DFT results

## C atom in an interstitial site of the asymmetric 86° (8 -9 1 5)/(4 -3 -1 -15) GB in hcp Ru, 84 sites prescreened with a machine-learned potential, this one at rank 35 from the most stable, 0.97 solute atoms per square nanometre
r2SCAN results
remark: not checked against measurements
segregation energy from its most stable site in bulk Ru (negative if bound): -0.59 eV